First-principles data

Within DD-RSH-CAM, a Na substitutional on B (NaB) in cubic BAs is found to have a shortest Na–B separation, defect charge -2 of 2.30 Å and an off-center displacement of Na (charge state -2) of 1.72 Å.